{"formula": "low-density amorphous InGaZnO4 (5.53 g/cm³)", "case": "hydroxyl's O at interstitial H (charge +1)", "xc": "LAK with a full core hole on r2SCAN geometries", "remark": "such values missed their lab check; a learned potential made the glass; some sites aren't minima in HSE06; some sites include a lasting rearrangement of the glass", "centroid energy Ec of the O K-edge X-ray absorption spectrum (integration window 528–548 eV, 1 eV broadening, measured ZnO peak as energy calibrant, largest value for 37 sites) [eV]": 539.78, "site-to-site scatter of the normalized first moment of the O K-edge absorption spectrum (1σ, 37 sites) [eV]": 0.23, "O K-edge XAS centroid (528–548 eV, 1 eV broadening, calibrated to the measured ZnO peak), averaged over the 7 sites bonded to 1 Ga and 2 Zn [eV]": 539.31, "O K-edge NEXAFS centroid position (528 to 548 eV, broadened by 1 eV, energy axis calibrated on the experimental ZnO peak, mean of the 6 absorbing sites with a first coordination shell of 2 In) [eV]": 539.18, "O K-edge XAS centroid (528–548 eV, 1 eV broadening, calibrated to the measured ZnO peak), averaged over the 5 sites bonded to 2 In and 1 Zn [eV]": 539.28, "O K-edge NEXAFS centroid position (528 to 548 eV, broadened by 1 eV, energy axis calibrated on the experimental ZnO peak, mean of the 3 absorbing sites with a first coordination shell of 3 In) [eV]": 539.41}